| compound | symmetry | system | method | remark | result |
|---|---|---|---|---|---|
| BiSbTe2Se2 | C2/m, no. 12 | 2/2 superlattice | r2SCAN | doubtful | hole mass (harmonic mean over directions) 0.275 m_e |
| Al2NbVO8 | F-43m, no. 216 | 1/1 superlattice | r2SCAN | - | hole mass (harmonic mean over directions) 1.568 m_e |
| Cd3Hg3S4Se2 | P1 | 1 + 1 superlattice | r²SCAN+rVV10 | - | hole mass (harmonic mean over directions) 0.111 m_e; median energy of the optical transitions 4.014 eV |
| Bi2VSbO8 | P2/c, no. 13 | 2/2 superlattice | PBEsol | - | hole mass (harmonic mean over directions) 1.704 m_e |
| Al2SeSBr2 | Pm, no. 6 | - | mTASK | doubtful | hole mass (harmonic mean over directions) 1.292 m_e |
| CaMgPN3 | Cm | 1 + 1 superlattice | r²SCAN+rVV10 | - | hole mass (harmonic mean over directions) 2.864 m_e; median energy of the optical transitions 8.729 eV |
| MgSnSbAs | Cc, no. 9 | - | PBEsol | doubtful: the gap is so narrow that the bands may be inverted | hole mass (harmonic mean over directions) 0.070 m_e |
| β-cristobalite-type germanium oxide | I-42d, no. 122 | - | MS0 | doubtful | hole mass (harmonic mean over directions) 3.017 m_e |